{"compound": "cubic Pb2FeWO6", "space_group": "Fm-3m", "method": "TASK", "N(E) within ~0.2 eV of E_F [states/eV per atom]": 0.190, "spin polarization ratio near the Fermi energy [%]": -100, "maximum site-projected spin moment [μ_B]": 3.984}
{"compound": "monoclinic V5Pt7", "space_group": "C2/m", "method": "DFT-PBEsol", "cell volume per atom [Å3/atom]": 14}